Calculated properties

cubic TiAuIn (F4̄3m) was studied in PBEsol (remark: doubtful), where its static k value equals 31.0.
Within r2SCAN, rhombohedral Hg₅Se₄Te (R3m) (-2.4% uniaxial strain parallel to [0001]) (remark: without LO-TO splitting) is found to have a highest Γ-point phonon frequency of 175 cm^-1.
trigonal CsPtO₆I (P312) was studied in MACE-MPA-0 (machine-learned potential), where its cell volume per atom equals 19.0 Å^3/atom.
triclinic Hg₂I₄BrCl (P1) was studied in r²SCAN+D3(BJ), where its formation enthalpy equals -0.59 eV atom⁻¹.
tetragonal RbKAgNbO₄ (I4̄) was studied in r²SCAN+D3(BJ)-ATM, where its cell volume per atom equals 19.9 Å^3/atom.
Within AM05, tetragonal Ta₃Ru (P4/mmm) is found to have a near-Fermi-level density of states (DOS, window half-width ≈ 0.2 eV) of 0.434 states/eV per atom and an average v_F of 5.590 10⁵ m/s.
Within PBE0, SrIn2O4 (Pnma) is found to have a calculated E_gap of 4.19 eV. Measurements on it find a band gap of 3.6 eV (tunnel structure).
Within MACE-MPA-0 (machine-learned potential), hexagonal HfAgIn (P6₃/mmc) is found to have a formation enthalpy of -0.09 eV atom⁻¹.